First-principles data

At the linear response in r2SCAN level, CrB-type SrSi in Cmcm shows an electron-phonon coupling λ in r2SCAN, with any correction for spin-orbit coupling of 0.18. At the strained cells' stresses (r2SCAN) level, Ag2ZnSiO4 in Pc, No. 7 shows a longitudinal modulus, as AMSET was given it of 138 GPa. At the r2SCAN level, LiBaBO3 in P21/c, No. 14 shows an energy of formation of -2.83 eV/atom. At the r2SCAN level, NdB in Cmcm shows a volume of 20.8 Å³/atom. At the r2SCAN+rVV10 level, SrMg2Sb2 in P-3m1, No. 164 (temperature: 300, grain: 2) shows a lattice thermal conductivity in its best direction at 300 K by the Boltzmann equation in r2SCAN of 8.26 W/(m K), a mean lattice thermal conductivity with one isotope of each element at 300 K by the Boltzmann equation in r2SCAN of 8.25 W/(m K), a share of the heat-carrying phonons' scattering that is by four-phonon collisions at 300 K by the Boltzmann equation in r2SCAN of 11.1 %, a free path beyond which half of the heat is carried at 300 K by the Boltzmann equation in r2SCAN of 45.8 nm, a lattice thermal conductivity along a at 300 K by the Boltzmann equation in r2SCAN of 8.26 W/(m K) and a lattice thermal conductivity along b at 300 K by the Boltzmann equation in r2SCAN of 8.26 W/(m K). At the r2SCAN+rVV10 level, scheelite-type BaWO4 in I41/a shows an energy of formation of -2.90 eV/atom. Experimentally, it has a formation enthalpy of -407.7 kcal/mol (298 K). At the r2SCAN level, CuMg2GaSe4 in I-42m shows a lattice thermal conductivity in its best direction at 300 K by the Boltzmann equation in r2SCAN of 5.91 W/(m K). According to DD-RSH-CAM with spin-orbit coupling, Zn2AlO2N in Cmc21 has a calculated band gap of 4.13 eV.